crystal & system & functional & remark & shortest O–Hf bond length [Å] & length of the longest oxygen–hafnium bond [Å] & O(surface)-Hf(adsorbate) bond distance [Å] \\
\hline
(-111)-oriented monoclinic HfO$_{2}$ after surface hydroxylation (2.3 × 10¹⁴ terminal and 2.3 × 10¹⁴ bridging OH groups/cm²) & surface O atom (bonded to 3 Hf, and to Hf of the adsorbate; 1.1 Å below the adsorbate-free surface's top heavy atom) beside intact adsorbed Hf(NMe2)4, coverage 0.76 × 10¹⁴ cm⁻² & r2SCAN+rVV10 & at best metastable, as a reacted form is lower & 2.19 & 2.30 & 2.25 \\